Simulation summary

crystal & symmetry & case & functional & remark & result \\
\hline
Zn2PN3 & Cmc21 & -2% biaxial strain in the (010) plane & hybrid DFT (HSE06) & - & calculated lowest direct band-gap energy E_dir 5.078 eV \\
YNi2SiAs & Fmm2 & - & rMS-RPBEl & - & volume per atom 15.3 Å3/atom \\
Cd4SeTe3 & Pm & -1.5% biaxial strain in the (001) plane, other dimensions held & bond-order (force field) & without LO-TO splitting & ω_max(Γ) 217 cm-1 \\
BaYAuTe3 & Cmcm & - & DFT-PBEsol & - & electron effective mass m* 0.60 m₀ \\
HgZn4Se2Te3 & R3m & -1.2% uniaxial strain along [11-20] & DFT (r2SCAN) & - & calculated lowest direct band-gap energy E_dir 0.152 eV \\
ordered Mo1.5W0.5O3 & R3 & - & hybrid DFT (HSE06) & - & compression modulus 315 GPa \\
RbLi2CuS2 & I4/mmm & - & DFT (r2SCAN) & - & calculated band gap Eg 3.05 eV \\
wurtzite beryllium oxide & - & +1% biaxial strain in the (10-10) plane & DFT-PBEsol & - & strain energy 1.898 meV/atom; mean in-plane stress (negative in compression) 4.761 GPa \\